Simulation summary

L12 SnNi₃, r²SCAN geometry by HSE06 -> ⟨v_F⟩ 4.01 ×10⁵ m/s
vanadium iridium boride V₂IrB₂ (space group Pnnm), structure optimized with r2SCAN, axes chosen so that b > a > c by r2SCAN -> ⟨v_F⟩ 3.27 ×10⁵ m/s
sodium palladium silicide NaPd₃Si₂ (space group Imm2), structure optimized with r2SCAN, axes chosen so that b > a > c by HSE06 -> ⟨v_F⟩ 6.71 ×10⁵ m/s
Y6Pt13Ga4 (space group Im-3m), r2SCAN structure by r2SCAN -> ⟨v_F⟩ 4.64 ×10⁵ m/s
hexagonal Laves phase Os₂La, r²SCAN geometry by PBEsol -> ⟨v_F⟩ 3.32 ×10⁵ m/s
Y-Ni-Ga compound YNiGa (space group Pnma), r2SCAN-optimized geometry with lattice parameters b < a < c by PBEsol -> ⟨v_F⟩ 3.67 ×10⁵ m/s
Pt5Al3 (space group Pbam), r2SCAN structure, axes c < a < b by r2SCAN -> ⟨v_F⟩ 5.76 ×10⁵ m/s
palladium selenide Pd₇Se₂ (space group P2₁/c), r2SCAN-optimized geometry with lattice parameters b < a < c by PBEsol -> ⟨v_F⟩ 2.72 ×10⁵ m/s